Computed values

r2SCAN gives a substitutional indium impurity at the bismuth site (In_Bi) in Sr3Pd4Bi2Sb2 (P-3m1) (1 in 8) a substitution energy of -0.37 eV.
SevenNet-0 (machine-learned potential) gives Si substituting for Te in wurtzite CdTe (P63mc) (1 in 18) a substitution energy of 2.32 eV.
HSE06 gives a substitutional selenium impurity at the phosphorus site (Se_P) in rock-salt scandium monophosphide (Fm-3m) (1 in 27) (remark: doubtful: it includes the strain energy of another functional's geometry) a substitution energy of -1.05 eV.
MACE-MPA-0 (machine-learned potential) predicts that a substitutional indium impurity at the germanium site (In_Ge) in potassium trichlorogermanate (KGeCl3) (P21/m) (1 in 6) has a substitution energy of 0.11 eV.
MACE-MPA-0 (machine-learned potential) predicts that a substitutional lutetium impurity at the strontium site (Lu_Sr) in Sr2Cu3O5 (Cmmm) (1 in 8) has a substitution energy of -2.25 eV.
PET-MAD-S 1.6 (machine-learned potential) predicts that a substitutional selenium impurity at the tellurium site (Se_Te) (site 1 of 2) in Pb5HgTe6 (C2/m) (1 in 24) has a substitution energy of -0.20 eV.
AM05 predicts that a substitutional tin impurity at the indium site (Sn_In) (site 2 of 3) in In3GaAl2As6 (Cm) (1 in 9) (remark: doubtful: it includes the strain energy of another functional's geometry) has a substitution energy of 0.93 eV.
r2SCAN predicts that a substitutional selenium impurity at the tellurium site (Se_Te) in AgAlSTe (I212121) (1 in 8) has a substitution energy of -0.68 eV.
PBEsol gives a substitutional strontium impurity at the potassium site (Sr_K) in K2LiNiF6 (Fm-3m) (1 in 6) a substitution energy of -4.28 eV.
optPBE-vdW gives a substitutional antimony impurity at the tin site (Sb_Sn) (10-fold site) in Pd2AgSn4 (R-3m) (1 in 16) (remark: doubtful: it includes the strain energy of another functional's geometry) a substitution energy of 0.15 eV.
r2SCAN+rVV10 predicts that a substitutional gold impurity at the copper site (Au_Cu) in copper monoxide (CuO) (P42/mmc) (1 in 16) (remark: doubtful: it includes the strain energy of another functional's geometry) has a substitution energy of 1.60 eV.
r2SCAN predicts that a substitutional strontium impurity at the zirconium site (Sr_Zr) in Co2ZrSi2 (I4/mmm) (1 in 5) has a substitution energy of 2.31 eV.
r2SCAN gives a substitutional manganese impurity at the cobalt site (Mn_Co) in CoPt7 (Fm-3m) (1 in 4) (remark: doubtful) a substitution energy of -1.50 eV.
MACE-MPA-0 (machine-learned potential) predicts that a substitutional vanadium impurity at the platinum site in platinous sulfide (PtS) (P42/mmc) (1 in 16) has a substitution energy of 0.48 eV.
PET-OMAD-S+D3(BJ) (machine-learned potential) gives a substitutional iodine impurity at the tellurium site (I_Te) (site 1 of 2) in Hg5S2Te3 (F222) (1 in 9) a substitution energy of -0.75 eV.
PET-OMAD-S (machine-learned potential) gives Ge substituting for Si (site 2 of 3) in Y2RuIr3Si4 (P-4m2) (1 in 16) a substitution energy of 0.67 eV.
LDA predicts that a substitutional silicon impurity at the tin site (Si_Sn) in cubic barium metastannate (1 in 8) (remark: doubtful: it includes the strain energy of another functional's geometry) has a substitution energy of -2.35 eV.
PBEsol predicts that a substitutional magnesium impurity at the scandium site (Mg_Sc) in SrScSb (P4/nmm) (1 in 8) has a substitution energy of 0.65 eV.
r2SCAN predicts that a substitutional magnesium impurity at the scandium site (Mg_Sc) in ScHfSb (P4/nmm) (1 in 8) has a substitution energy of 0.96 eV.
LDA predicts that a substitutional sodium impurity at the germanium site (Na_Ge) in Sc5Ge3 (P63/mcm) (1 in 12) (remark: doubtful: it includes the strain energy of another functional's geometry) has a substitution energy of 4.49 eV.
r2SCAN+SOC gives a substitutional lutetium impurity at the scandium site (Lu_Sc) in LaScTiIr2 (I-4m2) (1 in 5) a substitution energy of 0.38 eV.
r2SCAN+D3(BJ) gives a substitutional copper impurity at the magnesium site (Cu_Mg) in double perovskite MgLa2PtO6 (1 in 4) a substitution energy of 5.18 eV.
r2SCAN gives Ge substituting for Ga (site 1 of 4) in In4Ga4PSb7 (Pm) (1 in 8) (remark: doubtful) a substitution energy of 1.15 eV.
MACE-MPA-0+D3(BJ) (machine-learned potential) predicts that a substitutional cadmium impurity at the aluminum site (Cd_Al) in AlTiNbO6 (Cc) (1 in 4) has a substitution energy of 4.96 eV.